Simulation summary

ordered MoS₀.₅Se₁.₅ (Cm), 2D sheet, 1-layer by HSE06@PBE (remark: doubtful) → electron affinity (EA) 3.30 eV
ordered In₀.₅Ga₀.₅N, film with its surfaces parallel to the (112̄0) planes, ≈8-Å-thick layer with the outermost In substituted by Bi, indices in the ordered crystal's lattice basis by HSE06@PBE → computed smallest direct gap 2.438 eV
W, (110) surface, 6.7 Å thick layer by SCAN → work function Φ 4.93 eV [measured: work function 5 eV (single crystal, (110) face, thermionic emission)]
Sc₂VN₃, film with its surfaces parallel to the (101̄0) planes, parent-cubic {211} orientation, with a thickness of about 8 Å by HSE06+D3(BJ)-ATM (remark: doubtful: this k-mesh is coarse for a metal) → work function Φ 2.75 eV
Y₂SSe₂ (P6̄m2) by PBE → E_form -1.74 eV/atom
TiBiAl₂O₆ (R3) by MACE-MPA-0 (machine-learned potential) → G_H 66.66 GPa, E_VRH 173.9 GPa, elastic tensor component C11 289.6 GPa, elastic tensor component C12 140.9 GPa, elastic tensor component C13 73.47 GPa, elastic tensor component C33 215.2 GPa
CsCl-type TaW, neutral W vacancy (VW), 32-site supercell, μ_Ta at the Ta-rich limit by PBE (remark: doubtful) → formation energy E_f 2.89 eV
Ca2P (R-3m), (11-20) surface, 10.4 Å film by r2SCAN → work function Φ 2.93 eV
Ca₄Sb₂Se (P6̄m2), (112̄0) surface, 12.4 Å thick layer by PBEsol → computed smallest direct gap 0.893 eV
RbYS₂ (R3̄m), neutral Rb vacancy (VRb), relative to the pure elements, supercell of 28 atoms by r2SCAN (remark: doubtful: it includes the strain energy of another functional's geometry) → formation energy E_f 3.62 eV
Sc₂YInO₆ (R3) by SCAN (remark: doubtful: it includes the strain energy of another functional's geometry) → excess enthalpy over a mechanical mixture of R3c ScInO₃ and R3c ScYO₃ 11.18 meV atom⁻¹
Rb2Al2As2O7 (Imm2) by MACE-MPA-0 (machine-learned potential) → E_form -2.26 eV/atom
anatase TiO2 (I41/amd), (110) surface, 4.0 Å film by HSE06 → valence band maximum below the vacuum level 6.99 eV [measured: TiO2 (anatase, I41/amd): ionisation energy 7.3 eV (valence band maximum relative to vacuum)]
CsNC (Amm2) by LDA → computed band-gap energy 4.02 eV
ordered Hf₀.₅Zr₀.₅S₂, 2D sheet by r2SCAN → valence band maximum below the vacuum level 6.76 eV
InGaAl₂O₆ (Cm) by SCAN → harmonic mean of the directional hole effective masses 4.945 m_0